Si<sub>7</sub>Ge<sub>2</sub>Sn<sub>5</sub> in #8, neutral missing Si atom (site 1 of 7), 42 atoms/cell; r2SCAN meta-GGA; computed energy gap between occupied and unoccupied states 0.000 eV
intermetallic Co<sub>3</sub>Ni(100) surface in #139, t<sub>film</sub> = 7.0 Å; HSE06 hybrid DFT (remark: doubtful: it includes the strain energy of another functional's geometry); surface energy σ 1.9 J m-2
intermetallic CuAuSn(110) surface in #216, t<sub>film</sub> = 4.3 Å; r2SCAN meta-GGA; average nearest-neighbor distance 2.603 Å; film thickness measured between the outermost atomic centers 2.335 Å; smallest interatomic separation 2.581 Å
NiS<sub>6</sub>F<sub>2</sub> in #12, 2D slab, 1 monolayer; DFT-LDA (remark: not the ground state); net magnetization 0.2 μB/atom